compound & space group & method & mean atomic volume [Å^3/atom] \\
\hline
CsBrF & I4/mmm & DFT-r2SCAN & 30.9 \\
Co10InRh3Ni2 & Pm, monoclinic & DFT-PBEsol & 11.8 \\
half-Heusler TiNiGe & - & DFT-r2SCAN & 14.8 \\
HfV3N4 & Pm-3m & SevenNet-l3i5 (machine-learned potential) & 9.7 \\
MgSc4Zr & P4/mmm, tetragonal & PET-MAD-S 1.6 (machine-learned potential) & 24.4 \\
Y3ZnN & Cmcm, orthorhombic & SevenNet-0 (machine-learned potential) & 21.5 \\
Ga5NP4 & Imm2, orthorhombic & GFN1-xTB (tight binding) & 20.5 \\
Ag2Cu3 & I4/mmm, tetragonal & PET-OMAD-S (machine-learned potential) & 13.5 \\
AsP3 & R3, rhombohedral & PET-OMat-S (machine-learned potential) & 20.6 \\
Rh4PdGa5 & P4/mmm, tetragonal & PET-OMat-S (machine-learned potential) & 14.3 \\
La4IrRh3Au2 & Cm, monoclinic & r2SCAN-L & 23.6 \\
Sr2Ca6Ir & Fm-3m & DFT-PBEsol & 39.4 \\